{"compound": "aqueous cleavage of the Sn-O bond of Sn(OH)3-OGa(OH)2(H2O) (a cluster model of an oxide of In, Ga, Zn or Sn, such as IGZO or ITO) by oxalic acid", "system": "3 extra explicit H2O, [etchant] = 1 M, incoming ligand coordinates to the metal first", "method": "r²SCAN-D4/SMD//B3LYP-D4", "remark": "this method missed its lab check; includes the metal's uptake of water; the metal may hold too few waters; forms with a further bridge, which can be much lower, were left out", "Gibbs energy of the reactant complex relative to the separated reactants (25 °C) [kJ/mol]": -94.9, "Gibbs energy of the first transition state relative to the separated reactants (Sn-O forms, 25 °C) [kJ/mol]": -74.0, "Gibbs energy of the second transition state relative to the separated reactants (Sn-O forms, 25 °C) [kJ/mol]": -80.0, "Gibbs energy of the second intermediate relative to the separated reactants (with the bond whole and a new group other than water on the metal, 25 °C) [kJ/mol]": -143.6}
{"compound": "Zr–O bond cleavage in Zr(OH)F2-OZr(OH)3 (a cluster model of ZrO2) by HF together with H3O⁺ in aqueous solution", "system": "3 additional explicit water molecules, 1 M preassociated etchant, incoming ligand binds to the metal first", "method": "ωB97M-V/SMD//B3LYP-D4", "remark": "this method missed its lab check; includes the metal's uptake of water; the metal may hold too few waters; forms with a further bridge, which can be much lower, were left out", "Gibbs energy of the reactant complex relative to the separated reactants (25 °C) [kJ/mol]": -148.1, "Gibbs energy of the first transition state relative to the separated reactants (Zr-F forms, 25 °C) [kJ/mol]": -120.8, "Gibbs energy of the first intermediate relative to the separated reactants (with the bond whole and a new group other than water on the metal, 25 °C) [kJ/mol]": -185.4, "Gibbs energy of the second transition state relative to the separated reactants (2 H transfers, 25 °C) [kJ/mol]": -139.9, "Gibbs energy of the second intermediate relative to the separated reactants (with the bond whole and a new group other than water on the metal, 25 °C) [kJ/mol]": -190.8, "Gibbs energy of the third transition state relative to the separated reactants (Zr-O breaks, 25 °C) [kJ/mol]": -135.9}
{"compound": "Si-Si bond cleavage in Si(SiH3)F2-SiH3 (a cluster model of silicon) by OH⁻ in aqueous solution", "system": "no additional explicit waters, 1 M etchant, associative pathway", "method": "DLPNO-CCSD(T)/CBS//B3LYP-D4 plus ωB97M-V/SMD solvation", "remark": "this method missed its lab check; with so few waters the separated reactants lie too high, so the etchant seems too reactive", "Gibbs energy of the reactant complex relative to the separated reactants (25 °C) [kJ/mol]": 18.5, "Gibbs energy of the first intermediate relative to the separated reactants (adduct, 25 °C) [kJ/mol]": -101.3, "Gibbs energy of the second transition state relative to the separated reactants (Si-Si breaks, 25 °C) [kJ/mol]": -68.9, "Gibbs energy of the second intermediate relative to the separated reactants (with the bond broken and a new group on the center, 25 °C) [kJ/mol]": -82.5, "Gibbs energy of the product complex relative to the separated reactants (25 °C) [kJ/mol]": -183.9}
{"compound": "reaction Si(OH)3-SiF3 + HF (Si-Si cleavage, aqueous, Si cluster model)", "system": "3 additional explicit water molecules, 1 M etchant, associative mechanism", "method": "r²SCAN-D4/SMD//B3LYP-D4", "remark": "this method missed its lab check", "Gibbs energy of the reactant complex relative to the separated reactants (25 °C) [kJ/mol]": 9.1, "Gibbs energy of the first transition state relative to the separated reactants (Si-F forms and 2 H transfers, 25 °C) [kJ/mol]": 27.5, "Gibbs energy of the first intermediate relative to the separated reactants (adduct, 25 °C) [kJ/mol]": 11.0, "Gibbs energy of the second transition state relative to the separated reactants (Si-Si breaks, 25 °C) [kJ/mol]": 42.8, "Gibbs energy of the second intermediate relative to the separated reactants (with the bond broken and a new group on the center, 25 °C) [kJ/mol]": 9.9, "Gibbs energy of the product complex relative to the separated reactants (25 °C) [kJ/mol]": -121.2}
{"compound": "wet-etch step in which H3PO4 in water breaks the Sn-O bond of the SnO2 cluster model Sn(OH)3-OSn(OH)3", "system": "2 extra explicit H2O, [etchant] = 1 M, incoming ligand coordinates to the metal first", "method": "r²SCAN-D4/SMD//B3LYP-D4", "remark": "this method missed its lab check; includes the metal's uptake of water; the metal may hold too few waters; forms with a further bridge, which can be much lower, were left out", "Gibbs energy of the reactant complex relative to the separated reactants (25 °C) [kJ/mol]": -72.3, "Gibbs energy of the first transition state relative to the separated reactants (Sn-O forms and H transfer, 25 °C) [kJ/mol]": -59.6, "Gibbs energy of the first intermediate relative to the separated reactants (with the bond whole and a new group other than water on the metal, 25 °C) [kJ/mol]": -110.4, "Gibbs energy of the second intermediate relative to the separated reactants (with the bond whole and a new group other than water on the metal, 25 °C) [kJ/mol]": -128.2, "Gibbs energy of the product complex relative to the separated reactants (25 °C) [kJ/mol]": -80.6}
{"compound": "wet-etch step in which HF in water breaks the In-P bond of the InP cluster model In(OH)2(H2O)-PH2", "system": "4 extra explicit H2O, [etchant] = 1 M, incoming ligand coordinates to the metal first", "method": "ωB97M-V/C-PCM//B3LYP-D4", "remark": "this method missed its lab check; includes the metal's uptake of water; the metal may hold too few waters", "Gibbs energy of the reactant complex relative to the separated reactants (25 °C) [kJ/mol]": -31.1, "Gibbs energy of the first transition state relative to the separated reactants (H transfer, 25 °C) [kJ/mol]": 41.7, "Gibbs energy of the first intermediate relative to the separated reactants (with the bond whole and no new group other than water on the metal, 25 °C) [kJ/mol]": -4.4, "Gibbs energy of the second transition state relative to the separated reactants (In-F forms, 25 °C) [kJ/mol]": 36.1, "Gibbs energy of the second intermediate relative to the separated reactants (with the bond whole and a new group other than water on the metal, 25 °C) [kJ/mol]": -21.4, "Gibbs energy of the third transition state relative to the separated reactants (In-P breaks, 25 °C) [kJ/mol]": -13.2}
{"compound": "the aqueous cleavage of the Si-Si bond of Si(OH)2-Si on an edge of a ten-atom cage cut from silicon and capped with H, as on a (100) face (a cluster model of silicon) by HF with H3O⁺", "system": "3 further explicit waters, etchant at 1 mol/L, its parts already together, associative path", "method": "ωB97M-V/C-PCM//B3LYP-D4", "remark": "this method missed its lab check", "Gibbs energy of the reactant complex relative to the separated reactants (25 °C) [kJ/mol]": 22.1, "Gibbs energy of the first transition state relative to the separated reactants (Si-F forms and 2 H transfers, 25 °C) [kJ/mol]": 93.9, "Gibbs energy of the intermediate relative to the separated reactants (adduct, 25 °C) [kJ/mol]": 81.4, "Gibbs energy of the second transition state relative to the separated reactants (Si-Si breaks and 3 H transfers, 25 °C) [kJ/mol]": 103.0, "Gibbs energy of the product complex relative to the separated reactants (25 °C) [kJ/mol]": -84.0}
{"compound": "reaction Si(SiH3)(OH)2-SiH3 + HF (Si-Si cleavage, aqueous, Si cluster model)", "system": "associative path, 1 extra explicit water, 1 M etchant", "method": "r²SCAN-D4/SMD//B3LYP-D4", "remark": "this method missed its lab check", "Gibbs energy of the reactant complex relative to the separated reactants (25 °C) [kJ/mol]": 15.5, "Gibbs energy of the first transition state relative to the separated reactants (Si-F forms and 2 H transfers, 25 °C) [kJ/mol]": 66.1, "Gibbs energy of the intermediate relative to the separated reactants (adduct, 25 °C) [kJ/mol]": 49.6, "Gibbs energy of the second transition state relative to the separated reactants (Si-Si breaks and H transfer, 25 °C) [kJ/mol]": 85.2, "Gibbs energy of the product complex relative to the separated reactants (25 °C) [kJ/mol]": -112.6}
{"compound": "cleavage of the Si–N bond of the silicon nitride cluster model Si(NH2)3-NH2 by HF in aqueous solution", "system": "associative path, 1 extra explicit water, 1 M etchant", "method": "LC-ωPBE-D3(BJ)/SMD//B3LYP-D4", "remark": "this method missed its lab check", "Gibbs energy of the reactant complex relative to the separated reactants (25 °C) [kJ/mol]": -4.2, "Gibbs energy of the first transition state relative to the separated reactants (Si-F forms, 25 °C) [kJ/mol]": 13.8, "Gibbs energy of the first intermediate relative to the separated reactants (adduct, 25 °C) [kJ/mol]": -50.5, "Gibbs energy of the second intermediate relative to the separated reactants (adduct, 25 °C) [kJ/mol]": -50.2, "Gibbs energy of the second transition state relative to the separated reactants (Si-N breaks, 25 °C) [kJ/mol]": -29.0, "Gibbs energy of the product complex relative to the separated reactants (25 °C) [kJ/mol]": -90.9}
{"compound": "the aqueous cleavage of the Mo-O bond of MoO2(OH)-OMoO2OH (a cluster model of MoO3) by two HF", "system": "3 further explicit waters, etchant at 1 mol/L, its parts already together, a path on which the metal first binds the new group", "method": "LC-ωPBE-D3(BJ)/SMD//B3LYP-D4", "remark": "this method missed its lab check; includes the metal's uptake of water; the metal may hold too few waters; forms with a further bridge, which can be much lower, were left out", "Gibbs energy of the reactant complex relative to the separated reactants (25 °C) [kJ/mol]": 11.9, "Gibbs energy of the first transition state relative to the separated reactants (Mo-F forms, 25 °C) [kJ/mol]": 23.0, "Gibbs energy of the first intermediate relative to the separated reactants (with the bond whole and a new group other than water on the metal, 25 °C) [kJ/mol]": -9.7, "Gibbs energy of the third transition state relative to the separated reactants (Mo-O breaks, 25 °C) [kJ/mol]": 4.2}
{"compound": "oxidation of the Ge–Si bond in the SiGe cluster model Ge(SiH3)2(OH)-SiH3 by ClO⁻ in water", "system": "microsolvated by 3 additional H2O, c(etchant) = 1 mol/L, oxidation in multiple steps", "method": "ωB97M-V/SMD//B3LYP-D4", "remark": "this method missed its lab check", "Gibbs energy of the reactant complex relative to the separated reactants (25 °C) [kJ/mol]": 20.7, "Gibbs energy of the first transition state relative to the separated reactants (Si-O forms, 25 °C) [kJ/mol]": 38.5, "Gibbs energy of the intermediate relative to the separated reactants (with the bond whole, 25 °C) [kJ/mol]": 29.8, "Gibbs energy of the second transition state relative to the separated reactants (Ge-O forms, Ge-Si breaks and O-Cl breaks, 25 °C) [kJ/mol]": 38.8, "Gibbs energy of the product complex relative to the separated reactants (25 °C) [kJ/mol]": -404.1}
{"compound": "aqueous cleavage of the Si-O bond in SiH3-OH by H2O with help from H3PO4", "system": "3 additional explicit water molecules, 1 M etchant, associative mechanism", "method": "ωB97M-V/C-PCM//B3LYP-D4", "remark": "this method missed its lab check", "Gibbs energy of the reactant complex relative to the separated reactants (25 °C) [kJ/mol]": 15.8, "Gibbs energy of the intermediate relative to the separated reactants (adduct, 25 °C) [kJ/mol]": 59.1, "Gibbs energy of the product complex relative to the separated reactants (25 °C) [kJ/mol]": 20.9}
{"compound": "water attack on the Ge-H bond of the GeH2(SiH3)-H cluster (model for SiGe), aided by NH3, in aqueous solution", "system": "explicit solvation by 3 extra waters, 1 molar etchant, direct channel, not via an adduct", "method": "PBE0-D3(BJ)/SMD//B3LYP-D4", "remark": "this method missed its lab check", "Gibbs energy of the reactant complex relative to the separated reactants (25 °C) [kJ/mol]": 28.4, "Gibbs energy of the transition state relative to the separated reactants (Ge-O forms, Ge-H breaks and 2 H transfers, 25 °C) [kJ/mol]": 136.2, "Gibbs energy of the product complex relative to the separated reactants (25 °C) [kJ/mol]": 32.0}
{"compound": "the aqueous cleavage of the Nb-O bond of NbO(OH)2-ONbO(OH)2 (a cluster model of Nb2O5) by acid hydrolysis with H3O⁺", "system": "3 further explicit waters, etchant at 1 mol/L, hydrolysis", "method": "LC-ωPBE-D3(BJ)/SMD//B3LYP-D4", "remark": "this method missed its lab check; includes the metal's uptake of water; the metal may hold too few waters; forms with a further bridge, which can be much lower, were left out", "Gibbs energy of the reactant complex relative to the separated reactants (25 °C) [kJ/mol]": -20.4, "Gibbs energy of the transition state relative to the separated reactants (Nb-O breaks, 25 °C) [kJ/mol]": 6.8, "Gibbs energy of the product complex relative to the separated reactants (25 °C) [kJ/mol]": -0.8}
{"compound": "aqueous Si-O bond scission in Si(NH2)(OH)2-OSiH3, a silicon oxynitride cluster, by HF in the presence of H3PO4", "system": "3 additional explicit water molecules, 1 M preassociated etchant, associative pathway", "method": "LC-ωPBE-D3(BJ)/SMD//B3LYP-D4", "remark": "this method missed its lab check", "Gibbs energy of the reactant complex relative to the separated reactants (25 °C) [kJ/mol]": -7.8, "Gibbs energy of the first transition state relative to the separated reactants (Si-F forms, 25 °C) [kJ/mol]": 14.3, "Gibbs energy of the intermediate relative to the separated reactants (adduct, 25 °C) [kJ/mol]": -30.1, "Gibbs energy of the second transition state relative to the separated reactants (Si-O breaks and 2 H transfers, 25 °C) [kJ/mol]": 20.3, "Gibbs energy of the product complex relative to the separated reactants (25 °C) [kJ/mol]": 12.6}
{"compound": "the aqueous cleavage of the Si-O bond of Si(OH)3-OSi(OH)3 (a cluster model of SiO2) by HF", "system": "2 further explicit waters, etchant at 1 mol/L, associative path", "method": "ωB97M-V/SMD//B3LYP-D4", "remark": "this method missed its lab check", "Gibbs energy of the reactant complex relative to the separated reactants (25 °C) [kJ/mol]": 13.1, "Gibbs energy of the first transition state relative to the separated reactants (Si-F forms and H transfer, 25 °C) [kJ/mol]": 57.1, "Gibbs energy of the first intermediate relative to the separated reactants (adduct, 25 °C) [kJ/mol]": 42.3, "Gibbs energy of the second intermediate relative to the separated reactants (adduct, 25 °C) [kJ/mol]": 34.8, "Gibbs energy of the third transition state relative to the separated reactants (Si-O breaks, 25 °C) [kJ/mol]": 36.4, "Gibbs energy of the product complex relative to the separated reactants (25 °C) [kJ/mol]": 9.3}